Calculated properties

## Sc-doped monoclinic Hf0.5Zr0.5O2 (P21/c) with Sc on 6.25% of cation sites and charge-compensating vacancies on 1.56% of O sites, clamped to the polar phase's (001) plane at +1% biaxial strain, in its own lowest orientation, one quasi-random Hf15Zr15Sc2O63 cell
r2SCAN+rVV10 results
average AIM (Bader) charge of Sc: 2.12 e
average AIM (Bader) charge of Hf: 2.72 e
average AIM (Bader) charge of Zr: 2.68 e
average AIM (Bader) charge of O: -1.35 e